First-principles data

Calculations on a Zn atom (bonded to 4 O; 3.28 Å from the defect) at an O vacancy (charge +2; the missing O was bonded to 3 In and 1 Zn; nearest metals In at 2.4 Å, In at 2.6 Å, Zn at 2.8 Å, In at 3.2 Å and Zn at 3.3 Å) in underdense amorphous InGaZnO₄ of density 5.24 g/cm³ with LAK on r2SCAN geometries (remark: such values missed their lab check; a learned potential made the glass; includes a lasting rearrangement of the glass) yield a C_Q(⁶⁷Zn) of -20.7 MHz.